DFT results

Q: What does DFT (LDA) give for permingeatite (Cu3SbSe4)?
A: The electronic DOS in a window of about ±0.2 eV centered on the Fermi energy is 0.306 states/eV per atom.

Q: What does DFT-r2SCAN give for CsRbSr2Bi2 (P4mm, tetragonal)?
A: The calculated energy gap is 1.08 eV.

Task: estimate the r²SCAN+D4 result for layered antiperovskite Li7O2Br3 (I4/mmm, tetragonal).
Answer: lowest ω_opt(Γ) (< 0 if imaginary) 77.61 1/cm, average ε∞ 3.289, zero-frequency electronic refractive index (directional average) 1.813 and Δn (ne − no) 0.001

Task: estimate the PET-MAD-S 1.6 (machine-learned potential) result for tetragonal Ru2Ge3 (at 12 GPa) (remark: without LO-TO splitting).
Answer: highest phonon wavenumber at q = 0 (without LO–TO splitting) 349 1/cm